At the r²SCAN level, Pt8Ni3Co3 in C2/m, #12 shows a formation energy of -0.1 eV per atom.

According to r²SCAN+rVV10, MoN2 (molybdenum dinitride) in P63/mmc, #194 has a formation energy of -0.5 eV per atom.

According to HSE06, TiSi3O8 in P2 has a calculated band gap of 6.1 eV.

According to HSE06, AgTaO3 (silver tantalate) in R-3c, #167 has a calculated least direct gap of 3.62 eV, a calculated band gap with spin-orbit coupling of 3.49 eV, a density of 9.20 g/cm³ and an energy above competing phases of 8 meV/atom. Experimentally, AgTaO3 (perovskite type) has a density of 9.244 g/cm³ (X-ray cell volume).

At the r²SCAN+rVV10 level, Cu3La in Immm, #71 shows a shear modulus of 26 GPa and a Young's modulus of 72 GPa.

According to r²SCAN, CuLiO2 in R-3m, #166 has a density of 4.97 g/cm³, an energy above competing phases of 20 meV/atom and a cohesive energy of 4.05 eV/atom.

According to r²SCAN, the neutral Ga vacancy (V_Ga) in Al5GaO9 in P3c1, #158 (under gallium-rich conditions) has a formation energy of 9.8 eV.

According to r²SCAN, a (110)-oriented Mg3B2N4 surface in P42/nnm, #134 has an ionization potential of 4.8 eV.

At the r²SCAN level, Ga3CuCa2P4 in R3m, #160 shows a net magnetic moment of 0.0 μB per atom.

According to r²SCAN, a (120)-oriented Ni2TiZr2 surface in Pnnm, #58 (nonmagnetic calculation) has a surface energy of 2.0 J/m².

At the r²SCAN level, Ba2O(O2) in Pbcn shows a density of 5.72 g/cm³ and a cohesive energy of 4.79 eV/atom.

According to r²SCAN, a (110)-oriented Nb3BiNa11KO16 surface in C2, #5 has a surface energy of 0.7 J/m².